First-principles data

La17FeSn6O36 [No. 1], (1-20) surface plane by DFT (r2SCAN) (remark: perhaps lowered by a distortion) => surface energy 0.7 J/m2
Y8Pd7AgBi8 [No. 216], (110) surface plane by DFT (r2SCAN) => surface energy 1.0 J/m2
Zn16Si16Sb31N [No. 5], (001) surface plane by DFT (r2SCAN) (remark: may be polar) => surface energy 0.7 J/m2
lithium zinc thiophosphate (LiZnPS4) [No. 82], (123) surface plane by r²SCAN+rVV10 => surface energy 0.5 J/m2
InGa7Al24N32 [No. 8], (110) surface plane by DFT (r2SCAN) => surface energy 2.3 J/m2
Li3Rh2Bi2 [No. 166], (0001) surface plane by DFT (r2SCAN) => surface energy 0.4 J/m2
Ba4Zr3TiO12 [No. 229], (211) surface plane by r²SCAN+rVV10 => surface energy 1.5 J/m2
Ba6RhPt2 [No. 58], (101) surface plane by DFT (r2SCAN) => surface energy 0.4 J/m2
Cu2SiO3 [No. 19], (010) surface plane by DFT (r2SCAN) => surface energy 0.8 J/m2
SnGe3 [P-4m2], (211) surface by DFT (r2SCAN) => surface energy 0.9 J/m2
quadruple perovskite YCu3Fe4O12 [No. 204], (211) surface plane by DFT (r2SCAN) => surface energy 1.3 J/m2
Pr2Ir3Al [R-3m], (01-12) surface by DFT (r2SCAN) => surface energy 1.5 J/m2
Mn2Co21B6 [Fm-3m], (110) surface by DFT (r2SCAN) => surface energy 2.5 J/m2
Ba4PtO6 [No. 167], (11-20) surface plane by DFT (r2SCAN) => surface energy 0.7 J/m2
MnZrI6 [No. 163], (11-24) surface plane by r²SCAN+rVV10 => surface energy 0.2 J/m2
La2Cu2Al [No. 127], (211) surface plane by r²SCAN+rVV10 (remark: perhaps lowered by a distortion) => surface energy 1.1 J/m2
Ta4GaB [No. 124], (101) surface plane by DFT (r2SCAN) => surface energy 3.0 J/m2
Fe5CoGa2 [No. 55], (201) surface plane by DFT (r2SCAN) => surface energy 1.9 J/m2
Er3Cu3Sb4 [No. 220], (310) surface plane by DFT (r2SCAN) (remark: perhaps lowered by a distortion) => surface energy 1.0 J/m2
epsilon-Cu3Sn [Cmcm], (130) surface by DFT (r2SCAN) => surface energy 1.0 J/m2
Cd4TeSe3 [No. 215], (100) surface plane by r²SCAN+rVV10 => surface energy 0.5 J/m2
NbTe3 [P21/m], (101) surface by r²SCAN+rVV10 => surface energy 0.1 J/m2
orthorhombic yttrium trifluoride, (011) surface plane by DFT (r2SCAN) => surface energy 0.9 J/m2
Ga16Ge8SeS7 [No. 82], (101) surface plane by DFT (r2SCAN) (remark: may be polar) => surface energy 0.8 J/m2
Ni5Pd4 [I4/mmm], (411) surface by DFT (r2SCAN) => surface energy 1.7 J/m2
Mo5C2 [No. 15], (11-1) surface plane by DFT-PBEsol => surface energy 3.1 J/m2
SrIr2O6 [No. 162], (2-1-14) surface plane by DFT (r2SCAN) => surface energy 0.9 J/m2
MgZnGa [No. 12], (31-2) surface plane by DFT (r2SCAN) => surface energy 0.8 J/m2
Sr8Ca18HgO27 [R-3m], (01-12) surface by DFT (r2SCAN) => surface energy 0.7 J/m2
Hf4Al2CN [No. 164], (0001) surface plane by DFT (r2SCAN) => surface energy 2.2 J/m2
HfIrCu [No. 74], (110) surface plane by DFT (r2SCAN) => surface energy 2.1 J/m2
CaCdSe2 [No. 115], (001) surface plane by r²SCAN+rVV10 (remark: may be polar) => surface energy 1.6 J/m2